(0 1 0) monoclinic Na5Cl4Br surface (space group C2/m), 4.0 Å thick film
functional: HSE06 hybrid DFT
ionization potential: 7.23 eV

ZrIrIn5 (space group P4/mmm), neutral Zr-on-In antisite (12-fold site), 28-atom cell, from the pure elements
functional: HSE06 hybrid DFT
remark: doubtful: it includes the strain energy of another functional's geometry
formation energy: -0.46 eV